When the gas-phase ion-pair dissociation e⁻ + GeHI3 → GeHI2⁺ + I⁻ + e⁻ is calculated with ωB97M-V//ωB97X-D3(BJ) (remark: not checked against measurements), the thermodynamic energy threshold E_thr at 0 K is 7.13 eV.
We ran RPBE + transition-state theory with a kT/h prefactor on an O vacancy near the SiO2/Si0.75Ge0.25(001) interface, with Si0.75Ge0.25 strained to Si (0.9 Å into the Si0.75Ge0.25 from interface 1, total charge 0, reaction: Si-Si + HF → Si-F + H-Si) (remark: one path at one site in one model; the reactants have a lower arrangement; not checked against measurements) and found that its log10 of the zero-point-energy-corrected forward reaction frequency in Hz (s⁻¹) at 125 °C is 3.7 and its log10 of the zero-point-energy-corrected forward reaction frequency in Hz (s⁻¹) at 400 °C is 7.7.
We ran r2SCAN+rVV10 on the etch step (*Si)2(*SiCl)Si• + Br2(g) → (*Si)2(*SiCl)SiBr + Br(g) (the dangling bond taking Br from Br2) on mono-Cl-terminated Si(100)-(2×1) (one Cl bonded to each dimer atom) (simulation cell with a 1.18 nm² cross-section parallel to the surface) (remark: not checked against measurements; without the halogen atom's spin-orbit coupling) and found that its reaction energy ΔE = E(separated products) − E(separated reactants) is -1.38 eV and its energy of reaction from the isolated reactants to the adsorbed products, without desorption is -1.73 eV.
When Ru3 cluster adsorbed on clean GaN(10-10) (before reaction with the surface) is calculated with DFT (PBEsol) (remark: the same calculation in r2SCAN+rVV10 missed its lab check; the flat form isn't level), the energy of the heaped or upright form less the flat-lying form is 0.58 eV.
When the elementary step SiHF3* + * → SiHF2* + F* on Rh(111) is calculated with r2SCAN+rVV10//rev-vdW-DF2 (remark: the same calculation in rev-vdW-DF2 missed its lab check; it probably has a faster way to split; DFT didn't follow the whole path; the slab's lower magnetic state isn't used), the reaction barrier measured from the adsorbed reactant is 0.76 eV and the TS energy vs. gas-phase reactant is 0.42 eV.
When an O atom (neighbours Zn at 1.87 Å (which has 4 O), Zn at 1.89 Å (4 O), In at 2.12 Å (5 O); 2.62 Å from the defect) at interstitial H (charge 0; as H on metal; nearest metals Zn at 1.7 Å, In at 2.4 Å, Zn at 2.7 Å, Zn at 3.0 Å and Zn at 3.8 Å) in amorphous InGaZnO4 of low density (5.53 g/cm³) is calculated with HSE06 on r2SCAN geometries (remark: a learned potential made the glass; the structure isn't a minimum in HSE06; this form is never the stable one in HSE06), the ¹⁷O isotropic hfcc is -21.1 MHz, the principal ¹⁷O HFCC (smallest in magnitude) is 3.4 MHz, the ¹⁷O hyperfine coupling A_yy (intermediate-magnitude principal value) is 3.7 MHz and the principal ¹⁷O hyperfine coupling constant of largest magnitude is -70.5 MHz.
We ran optB88-vdW on rev-vdW-DF2 geometries on an ordered monolayer of the phosphonic acid C6H7O3P (R-PO(OH)2 → RPO3H* + ½ H2, R = phenyl) on bare Mo(110) (4.77 molecules per nm², 2 per cell) (remark: this kind of calculation missed its lab check; such changes were mostly too negative; noisy by about 0.05 eV) and found that its work function difference (coated minus uncoated) is -2.70 eV.
We ran r2SCAN+rVV10 on the reaction [C6H15O3Si]* + MoO2Cl2 → Cl* + [C6H15O3Si]MoO2Cl* at a full inhibitor layer of trimethoxy(propyl)silane (bound by Si(nPr)(OMe)3 → SiC6H15O3* + ½ H2; 1.8 per nm²) on bare Pt(111) (1.67 nm² cell) (remark: not checked against measurements) and found that its reaction energy with the products still adsorbed, referenced to the separated reactants is -1.20 eV.
We ran r2SCAN+rVV10//rev-vdW-DF2 on the IrO(a) → Ir(a) + O(a) dissociation step on the Ir(111) facet (remark: the same calculation in rev-vdW-DF2 missed its lab check; a much lower path may exist) and found that its reaction barrier measured from the adsorbed reactant is 1.81 eV.
We ran transition-state theory on HSE06-D3(BJ)//r2SCAN+rVV10 with a CCSD(T) cluster correction on the etch step (*O)3SiF + MeOH(g) → (*O)2SiF(OCH3) + *OH (MeOH breaking the Si-O back bond) on amorphous SiO2 surface bearing 4.1 OH per square nanometer (at the silicon atom that originally has one 1.58 Å Si-F bond and 1.60, 1.61 and 1.63 Å Si-O bonds, losing the 1.63 Å bond, 1.45 nm² per cell) (remark: r2SCAN+rVV10 missed its lab check on barriers; one patch of a glass that a learned potential made; one site of one small amorphous model; the reference surface relaxed to a lower form; the surface is metastable, as it has a lower form) and found that its log10 of the reaction rate per free site in s⁻¹ from the gas phase at 1 Torr and 25 °C is -14.8, its log10 of the reaction rate per free site in s⁻¹ from the gas phase at 1 Torr and 250 °C is -7.9, its log10 of the reaction rate per free site in s⁻¹ from the gas phase at 1 Torr and 600 °C is -4.1, its log base 10 of the per-second reaction rate constant of the adsorbed species at 25 °C is -12.7, its log base 10 of the per-second reaction rate constant of the adsorbed species at 250 °C is -2.0 and its log base 10 of the per-second reaction rate constant of the adsorbed species at 600 °C is 3.8.
When conversion of the ring species cyclo[CH(O)CHCHCHCH]* to cyclo[CCHCH(O)CHCH]* with release of H* onto W(110) is calculated with r2SCAN+rVV10//rev-vdW-DF2 (remark: not checked against measurements), the reaction energy with each species adsorbed separately is -0.27 eV.
When a freestanding (111)-oriented HfO2 thin film 5 cation layers thick, cut from the ferroelectric orthorhombic Pca2_1 phase (polar axis along c, 5 H2O adsorbed on each surface per 45 Å² cell) is calculated with r2SCAN+rVV10 (remark: not checked against measurements), the mean nearest-neighbor cation–anion distance in cation layer 1 from the polarization's positive face is 2.114 Å, the mean nearest-neighbor cation–anion distance in cation layer 2 from the polarization's positive face is 2.120 Å, the mean nearest-neighbor cation–anion distance in cation layer 3 from the polarization's positive face is 2.122 Å, the mean nearest-neighbor cation–anion distance in cation layer 4 from the polarization's positive face is 2.121 Å and the mean nearest-neighbor cation–anion distance in cation layer 5 from the polarization's positive face is 2.125 Å.
When the reaction P=O + HF → P(F)-OH of one molecule with one P=O bond in borophosphosilicate glass with three B and two P to 14 Si (modelled as Si28B6P4O75) (at one 1.45 Å bond picked as typical, with the attacked P bonded to O at 1.45, O at 1.57, O at 1.57 and O at 1.58 Å, and the double bond's O to P at 1.45 Å, the 1st of 2 such, with the molecule beside it, before it reacts) is calculated with r2SCAN+rVV10 (remark: the glass is a bond-switching model), the QTAIM charge of the attacked P center is 3.80 e, the double-bond O Bader charge is -1.46 e, the atoms-in-molecules (AIM) net charge of the molecule's fluorine is -0.80 e and the net atomic charge of the transferred H from Bader analysis is 0.75 e.
When a 6-atom Cu cluster on monolayer MoTe2 (lowest form found, unreacted with the surface) is calculated with DFT (PBEsol) (remark: the same calculation in r2SCAN+rVV10 missed its lab check; the program warned about an electronic state), the E_detach (one atom to an isolated adatom) is 1.87 eV.
When the reaction SiH3(g) + H* → SiH4(g) (abstraction by a radical) at a surface C atom on H-capped 4H-SiC(000-1) (calculated in a cell of 0.98 square nanometers) is calculated with r2SCAN+rVV10 (remark: its k-points omit Γ, so the gap may be too wide), the calculated thin-slab band gap including surface states before the reaction is 3.24 eV, the calculated band gap E_g of the thin slab with surface states at the transition-state geometry is 1.47 eV and the calculated HOMO–LUMO gap of the thin slab after reaction (including surface states, any gaseous by-product removed) is 1.30 eV.
When the gas-phase reaction [ZnH2]2 → 2 ZnH2 is calculated with ωB97M(2)//PBE0-D3(BJ) (remark: not checked against measurements), the dissociation enthalpy (T = 298 K) is 52.2 kJ/mol.
When the gas-phase reaction WO2Br2 → WO2Br + Br is calculated with a collision-limit estimate on PBE0-D3(BJ) with Lindemann falloff (remark: not checked against measurements), the log10 of an upper bound on the rate constant in s⁻¹ at 300 °C, in 100 Pa of N2 is -18.7.
We ran optB88-vdW//r2SCAN+rVV10 on RuO4 adsorbed on a full inhibitor layer of butyltrihydroxysilane (bound by Si(nBu)(OH)3 + NH2* → SiC4H11O3* + NH3; 3.4 per nm²), less one molecule per cell, on a-Si3N4 surface bearing 4.3 NH2 groups and 4.3 NH groups per nm² (cell footprint 1.16 nm²) (remark: not checked against measurements; one patch of a glass that a learned potential made; the reference layer relaxed to a lower form; the slab has a lower form) and found that its molecular adsorption energy (negative if bound) is -0.95 eV.
We ran HISS on an unsaturated bond on Ge coordinated by three O atoms close to where nitrided GeO2 meets the Ge(001) surface (5.1 Å into the amorphous GeO2 from interface 1, total charge 0, reaction: Ge• + H2 → Ge-H + H) (remark: one path at one site in one model; a doubtful saddle; no saddle lies above both ends; not checked against measurements) and found that its transition-state energy relative to the isolated neutral dangling bond and gas-phase H2 is 0.91 eV.
When D022 NbPd3 (r2SCAN-relaxed structure) is calculated with r2SCAN+SOC + Boltzmann transport with a constant mean free path (remark: not checked against measurements), the transverse orbital magnetoresistance ratio averaged over three axes for field times mean free path of 100 T nm is 0.39 %, the transverse orbital magnetoresistance ratio averaged over three axes for field times mean free path of 1000 T nm is 22 %, the orbital Δρ/ρ (B ∥ I, three-axis average, Bℓ = 100 T nm) is 0.19 % and the orbital Δρ/ρ (B ∥ I, three-axis average, Bℓ = 1000 T nm) is 12 %.
We ran scalar-relativistic r2SCAN on an isolated pair of neutral B and V atoms (lowest electronic state found, spin-unrestricted) and found that its S² expectation value at an internuclear distance of 0.35 Å is 1.00, its S² expectation value at an internuclear distance of 0.4 Å is 1.00, its S² expectation value at an internuclear distance of 0.45 Å is 1.00, its S² expectation value at an internuclear distance of 0.5 Å is 1.00, its S² expectation value at an internuclear distance of 0.6 Å is 1.00 and its S² expectation value at an internuclear distance of 0.7 Å is 1.00.
We ran transition-state theory on r2SCAN+rVV10 (no better than guessing on published processes) on the initial uptake of tricarbonyl(trimethylenemethane)ruthenium after the inhibitor trimethoxy(propyl)silane (100 Pa; a layer with a one-molecule gap in each cell wherever it stays) on bare W(110) vs. a-SiO2 (4.1 OH/nm²) (precursor pressure at the surface 10 Pa) (remark: this method missed its lab check on sticking probabilities; first steps on ideal surfaces, not a film's selectivity; one patch of a glass that a learned potential made; the reference surface relaxed to a lower form; the slab has a lower form; this approach missed its lab check on selectivity) and found that its orders of magnitude by which uptake on W(110) is faster than on SiO2 at 150 °C is 7.6.
When WZ GaN(0001) between (0001)-oriented zirconium plates with no voltage across them (8 cation planes thick, hcp Zr strained to fit the film, single domain) is calculated with PBEsol with a finer k-mesh on r2SCAN+rVV10 geometries (remark: the same calculation in r2SCAN+rVV10 missed its lab check; an electrode reconstructed; an interface reacted; includes any change in the interface's bonding), the Φ_n(P away from electrode) − Φ_n(P toward electrode) is -1.14 eV.
We ran ωB97M-V/SMD//B3LYP-D4 with no outer waters on the uptake of one C3H4O4 molecule by [TaO(OH)3(H2O)2](aq) to produce [Ta(C3H2O4)(OH)3(H2O)](aq) with loss of 2 H2O (ligand, in any protonation state: malonate) (remark: not checked against measurements, and ωB97M-V/SMD's mean absolute error on binding constants is 8.1 log units) and found that its logarithm of the equilibrium constant (log_10 K) at 25 °C is 8.9 and its standard molar Gibbs energy of reaction at 25 °C is -50.7 kJ/mol.